Si/Ti-terminated Ti₅Si₃(0001) with one Ti atom 5.1 Å below the surface replaced by Ru was studied in rev-vdW-DF2, where its r(Ru–nearest Ti) equals 3.02 Å.